We ran r2SCAN on amorphous Zr-Al-Hf-O-N (cation ratio Zr:Al:Hf = 47:32:21, N/(N+O) = 0.17) (remark: a learned potential made the glass) and found that its static dielectric constant is 20.5.
When amorphous Hf0.54Ta0.32Ti0.14Ox is calculated with r2SCAN (remark: a learned potential made the glass), the static dielectric constant is 19.6.